DFT results

[DFT (PBE)] ordered Ga0.5Al0.5P0.5Sb0.5 (No. 160), Ge substitutional on P, sublattice concentration 1/7 (remark: doubtful: it includes the strain energy of another functional's geometry): substitutional energy = 0.83 eV